Simulation summary

| formula | space group | system | functional | remark | result | observed |
|---|---|---|---|---|---|---|
| FeB-type zirconium monosilicide | - | (010)-oriented surface, thickness t = 7.5 Å | GGA-PBEsol | - | average nearest-neighbour interatomic distance 2.539 angstrom; slab thickness between the outermost nuclei 5.765 angstrom; shortest interatomic distance 2.393 angstrom | - |
| monoclinic HfO2 | P21/c | (010) surface, 10.3 Å film | SCAN | - | calculated bandgap 2.23 eV | bulk HfO2 (monoclinic, P21/c): band gap 5.8 eV |
| CoPtNi | P4/nmm | - | EAM (force field) | - | average volume per atom 12.0 Å3/atom | - |
| monoclinic AlIn<sub>4</sub>As<sub>5</sub> | Cm | neutral missing As atom (v<sub>As</sub>) (site 3 of 5), supercell of 30 atoms | r²SCAN | - | calculated width of the largest electronic gap close to E<sub>F</sub> 0.340 eV; calculated E<sub>LUMO</sub> − E<sub>HOMO</sub> 0.000 eV | - |
| monoclinic Ga<sub>5</sub>InP<sub>3</sub>Sb<sub>3</sub> | Pm | - | GGA-PBEsol | - | average volume per atom 24.9 Å3/atom | - |
| ZrTiO4 | P21 | (001) surface, 10.3 Å film | SevenNet-0 (machine-learned potential) | - | E<sub>surf</sub> 1.97 J/m² | - |
| orthorhombic NiCoSi<sub>2</sub> | Pmc2<sub>1</sub> | (010)-oriented surface, thickness t = 5.8 Å | DFT-LDA | - | E<sub>vac</sub> − E<sub>F</sub> 4.61 eV | - |
| orthorhombic AlB<sub>3</sub>P<sub>2</sub>Sb<sub>2</sub> | Cmm2 | neutral missing P atom (v<sub>P</sub>), pure-element reservoirs, 32-atom supercell | r²SCAN | - | formation enthalpy 0.79 eV | - |
| monoclinic ReMoS<sub>2</sub>Se<sub>2</sub> | Cm | - | PBE+D3(BJ) | - | density of electronic states g(E) within roughly 0.2 eV on either side of the Fermi level 0.417 states/eV per atom | - |
| monoclinic Ga<sub>4</sub>Se<sub>3</sub>S | Cm | freestanding sheet, N = 2 layers | rev-vdW-DF2 | doubtful | EA 4.20 eV | - |
| Pb2STe | Pmm2 | - | GGA-PBEsol | - | calculated bandgap 0.29 eV | - |
| monoclinic silver carbonate | - | (001)-oriented surface, thickness t = 14.8 Å | HSE06@PBE | - | IP 7.31 eV | - |